{"compound": "Hg3ZnS2Te2", "space_group": "Pmm2", "system": "+2.4% biaxial strain in the (001) plane, other dimensions held", "method": "Stillinger-Weber (force field)", "energy relative to the unstrained cell [meV/atom]": 11.16, "mean in-plane stress, positive in tension [GPa]": 2.577}
{"compound": "BaMnNiSb2", "space_group": "F222, No. 22", "method": "vdW-DF-cx", "magnetic moment [μB/atom]": 0.66}
{"compound": "Pb3Sn3SeS5", "space_group": "Cm, No. 8", "system": "(100) in-plane biaxial strain of +1.5%, no out-of-plane cell relaxation", "method": "MACE-MPA-0 (machine-learned potential)", "remark": "without LO-TO splitting", "highest zone-center phonon [cm-1]": 223}
{"compound": "Ta2MoSe4Te2", "space_group": "P3m1, No. 156", "method": "HISS", "computed band gap [eV]": 0.00}
{"compound": "Rb2AuAgSe2", "space_group": "C2/m, No. 12", "method": "PET-OMAD-S (machine-learned potential)", "lowest optical phonon at the zone centre (negative if imaginary) [cm⁻¹]": 11.34}
{"compound": "Ga4P2BiSb", "space_group": "P-4m2, No. 115", "method": "r2SCAN meta-GGA", "remark": "without LO-TO splitting", "highest zone-center phonon [cm-1]": 338}
{"compound": "Nb3Te", "space_group": "Pm-3n", "method": "r2SCAN+SOC", "volume [Å³/atom]": 18.3}
{"compound": "LuScIn4S8", "space_group": "C2/m", "system": "-3% biaxial strain in the (010) plane, other dimensions held", "method": "DFT (PBEsol)", "remark": "without LO-TO splitting", "highest zone-center phonon [cm-1]": 332}